SiH4 on F-precovered Ir(211) (14.6 F/nm²) (lateral cell area: 1.09 nm²) was studied in r2SCAN+rVV10//rev-vdW-DF2 (remark: the same calculation in rev-vdW-DF2 missed its lab check on clean surfaces; the layer rearranges into a lower form than its reference; it may split as it lands), where its adsorption energy E_ads (negative = bound) equals -1.26 eV. Within LDA, cobalt at the symmetric [-111] tilt boundary Σ7 (321) of fcc copper (occupying Cu lattice sites, 1.05 solutes per nm²) (remark: the solute's site lies off the boundary plane) is found to have a magnetic moment of the Co solute of 1.13 μ_B. the gas-phase abstraction Sc(Me-amd)3 + CH3 → Sc(CH3NC(CH3)NCH2)(Me-amd)2 + CH4 (Me-amd: N,N'-dimethylacetamidinate) was studied in ωB97X-D3(BJ), where its change in entropy from reactants to products at 298 K and 1 bar equals -4.2 J/(mol K) and its ΣZPE(products) − ΣZPE(reactants) equals 4.4 kJ mol⁻¹. the reaction Al(dmap)I* → Al(dmap)* + I* on Al/Cu-terminated η2-CuAl(001) (axes b < c < a) (dmap: 1-dimethylamino-2-propoxide) was studied in harmonic transition-state theory on r2SCAN+rVV10//rev-vdW-DF2 (remark: the same calculation in rev-vdW-DF2 missed its lab check on barriers; the saddle has no imaginary mode on a rigid slab; a lower minimum than the products' lies just after the saddle), where its log10 of the reverse reaction rate per site in s⁻¹ at unit coverages and 300 °C equals 10.6. Within PBEsol ΔSCF on r2SCAN+rVV10 geometries, a surface O atom (bonded to 2 Zr, and to Sn of the adsorbate; 0.1 Å above the adsorbate-free surface's top heavy atom) beside intact adsorbed Sn(NMe2)4 on bare monoclinic ZrO2(-111) (coverage 0.75 per nm²) (remark: its lab check passed, but had no case like this) is found to have a binding energy Eb of the oxygen 1s level with respect to the vacuum level of the surface without adsorbates (calibrated to one measured line) of 534.67 eV and an O 1s chemical shift referenced to the substrate's own O 1s line of -0.67 eV. Within r2SCAN, the Mg–vacancy complex (MgGa–VN) in GaN (μ_tot(q = +1) = 1 μB, μ_tot(q = 0) = 0 μB) (remark: one charge is never the lowest (negative U)) is found to have a total mass-weighted distortion ΔQ (+1/0) of 3.44 amu^½ Å and a max. atomic displacement, +1/0 of 0.25 angstrom. Within r2SCAN+rVV10, polar o-HfO2 co-doped on the cation sublattice with Y (3.12%) and V (3.12%) (zero external stress, random alloy modelled by one Hf30YVO64 SQS) is found to have a mean static k value at fixed strain of 23.8, a long-axis (a) static dielectric constant, strain-clamped of 21.5, an εb at fixed strain (static) of 25.3 and a static dielectric constant along the polar c axis at fixed strain of 24.5. F on O's site next to Ti on Ga's site in beta-Ga2O3 (C2/m) (charge +1, spin 1/2, on the O site with 3 Ga at a mean 1.91 Å and the Ga site with 6 O at a mean 2.00 Å, about C1 symmetry, nucleus: O with 2 Ga at 1.83 to 1.93 Å and 1 Ti at 1.99 Å, 1.99 Å from the atom with the most spin) was studied in HSE06, where its isotropic part of the ¹⁷O hyperfine tensor equals 5.09 MHz, its anisotropic ¹⁷O hyperfine coupling constant b (A∥ = a + 2b) equals -2.48 MHz, its eQV_zz/h at the ¹⁷O nucleus equals -3.91 MHz, its η equals 0.85, its Voronoi spin population of the atom equals 0.020 electrons and its s contribution to the site's PAW-sphere spin magnetisation equals -0.001 electrons.